Dy4In3Se8Tl (R-3m, No. 166), hydrogen interstitial (H_i); the study of a defect (r2SCAN+rVV10, against HSE06's band edges); formation energy of interstitial H⁺ with the Fermi level at the valence band maximum: 2.19 eV
IrSbTe (P213, No. 198), hydrogen interstitial (H_i); r2SCAN+rVV10, against HSE06's band edges; formation energy of interstitial H⁺ with the Fermi level at the valence band maximum: 0.52 eV
I8Mg2Sb4Si (P3m1, No. 156), hydrogen interstitial (H_i); r2SCAN+rVV10, against HSE06's band edges; formation energy of interstitial H⁺ with the Fermi level at the valence band maximum: 1.35 eV
I7In2K2RbTl2 (I4/mmm, No. 139), hydrogen interstitial (H_i); the study of a defect (r2SCAN, against HSE06's band edges); formation energy of interstitial H⁺ with the Fermi level at the valence band maximum: 0.85 eV; ΔHf of the defect at EF = E_VBM + Eg/2 in its most favorable growth limit: 1.87 eV
orthorhombic Cu4S4Sn, hydrogen interstitial (H_i); r2SCAN, against HSE06's band edges; formation energy of interstitial H⁺ with the Fermi level at the valence band maximum: 0.88 eV
As3CsIn2Zn (P42/mmc, No. 131), hydrogen interstitial (H_i); r2SCAN+rVV10, against HSE06's band edges; formation energy of interstitial H⁺ with the Fermi level at the valence band maximum: 1.18 eV
I6PbTi (P-3m1, No. 164), hydrogen interstitial (H_i); the study of a defect (r2SCAN+rVV10, against HSE06's band edges); formation energy of interstitial H⁺ with the Fermi level at the valence band maximum: 0.69 eV; ΔHf of the defect at EF = E_VBM + Eg/2 in its most favorable growth limit: 1.94 eV
AsDyOZn (R-3m, No. 166), hydrogen interstitial (H_i); r2SCAN, against HSE06's band edges; formation energy of interstitial H⁺ with the Fermi level at the valence band maximum: 1.79 eV